Gd5Ni2Bi (I4/mcm, tetragonal); DFT (r2SCAN); ΔHf: -0.5 eV atom⁻¹
Ti7MoS24 (Cm, monoclinic); r²SCAN+rVV10; ΔHf: -1.1 eV atom⁻¹
Cu8Ge (I4/mmm, tetragonal); DFT-PBEsol; ΔHf: 0.0 eV atom⁻¹
CsGaSe3 (P21/c); r²SCAN+rVV10; ΔHf: -0.9 eV atom⁻¹
YPd2P2 (I4/mmm); DFT (r2SCAN); ΔHf: -1.0 eV atom⁻¹
AlB2-type ZrB2; DFT (r2SCAN); ΔHf: -1.1 eV atom⁻¹; vs experiment: formation enthalpy = -322.59 kJ/mol, or -1.1145 eV/atom (298 K)
Ga2Te5 (I4/m); HSEsol; ΔHf: -0.3 eV atom⁻¹
Sc3SiS2 (C2/m, monoclinic); DFT (r2SCAN); ΔHf: -1.7 eV atom⁻¹
Nd3Si2S8Br (C2/c); hybrid DFT (HSE06); ΔHf: -1.7 eV atom⁻¹
MgTi3C (Pm-3m, cubic), without spin polarization; DFT (r2SCAN); ΔHf: -0.4 eV atom⁻¹
CrB-type ThIr; DFT (r2SCAN); ΔHf: -1.1 eV atom⁻¹
Ca3PtZn2 (Pnma, orthorhombic); DFT (r2SCAN); ΔHf: -0.5 eV atom⁻¹
Cu6ZnAl3 (P21/m, monoclinic); DFT (r2SCAN); ΔHf: -0.2 eV atom⁻¹
PaMnSi2 (Cmcm, orthorhombic); DFT (r2SCAN); ΔHf: -0.5 eV atom⁻¹
MgHf2O5 (Cmcm, orthorhombic); DFT (r2SCAN); ΔHf: -3.6 eV atom⁻¹
Pt15OsSe16 (Fmm2); DFT (r2SCAN); ΔHf: -0.3 eV atom⁻¹